Simulation summary

Q: What does DFT-HSE06 give for the (100) surface of RuSnSe (space group P21/c) (11.8 Å film)?
A: The E_vac − E_VBM is 3.95 eV.

Q: What does PET-OMat-S (machine-learned potential) give for CsRb2Cr3Se6 (space group #8)?
A: The bulk modulus B0 is 42 GPa.

Task: estimate the DFT-PBEsol result for HgZn2Se3 (space group #9).
Answer: E_f -0.51 eV per atom

Task: estimate the DFT-PBEsol result for tetragonal CaCl2(101) surface (10.4 Å film).
Answer: E_vac − E_VBM 7.19 eV

Task: estimate the OFR2 result for Cs2AgAuCl4F2 (space group #69).
Answer: hole effective mass mh* harmonically averaged over directions 0.754 m₀

Task: estimate the MACE-MPA-0 (machine-learned potential) result for the (110) surface of Mg4Pd5Cu (space group P4/mmm) (8.9 Å film).
Answer: surface energy per unit area 1.09 J m-2

Task: estimate the PET-OMAD-S (machine-learned potential) result for Hf2NbC3 (space group #139).
Answer: average volume per atom 11.8 Å³ per atom

Q: What does AM05 give for Cs2SnBrI3 (space group Immm)?
A: The hole effective mass mh* harmonically averaged over directions is 0.157 m₀.